Calculated properties

According to r2SCAN+U, ZnCoMnF6 in P-31c has a bulk modulus B_0 of 98 GPa.